DFT results

[DFT-r2SCAN] BaSr₂Mg₂As₄ [C2/m]: mean separation ⟨d⟩ between barium and its 6 closest neighbors = 3.283 Å, mean separation ⟨d⟩ between strontium and its 6 closest neighbors = 3.305 Å